DFT results

According to DFT-LDA, the (110) surface of MgO (F-43m) (8.0 Å film) has an E_vac − E_CBM of 2.9 eV. In experiments on MgO (rocksalt, Fm-3m), the electron affinity is 0.85 eV (300 K).